Calculated properties

Calculations on SiMeCl3 adsorbed on Si(100)-(2×1), with one Cl on each dimer atom (coverage 0.85 per nm², intact) with r2SCAN+rVV10 yield a deformation energy of the surface of 0.00 eV, a deformation energy of the adsorbate of 0.00 eV, an interaction energy of the deformed adsorbate and surface of -0.30 eV and a nonlocal dispersion term of the adsorption energy of -0.21 eV. Calculations on NH3 adsorbed on α-cristobalite SiO2(101) with 4.9 Si-CH3 per nm² (coverage 0.61 per nm², intact) with r2SCAN+rVV10 yield a deformation energy of the surface of 0.03 eV, a deformation energy of the adsorbate of 0.00 eV, an interaction energy of the deformed adsorbate and surface of -0.30 eV, a nonlocal dispersion term of the adsorption energy of -0.13 eV, a zero-point energy change on adsorption of 0.06 eV and a highest harmonic wavenumber of the adsorbate of 3582 cm-1. Calculations on EtCOOH adsorbed on hydroxylated α-Al2O3(0001), with 15.3 bridging OH per nm² (coverage 0.73 per nm², intact) with r2SCAN+rVV10 yield a deformation energy of the surface of 0.14 eV, a deformation energy of the adsorbate of 0.19 eV, an interaction energy of the deformed adsorbate and surface of -1.37 eV and a nonlocal dispersion term of the adsorption energy of -0.21 eV. Calculations on NiCp2 adsorbed on amorphous HfO2 with 6.7 OH per nm² (coverage 0.84 per nm², intact) with r2SCAN+rVV10 (remark: one small patch, and a learned potential made the glass) yield a deformation energy of the surface of 0.03 eV, a deformation energy of the adsorbate of 0.02 eV, an interaction energy of the deformed adsorbate and surface of -1.07 eV and a nonlocal dispersion term of the adsorption energy of -0.61 eV.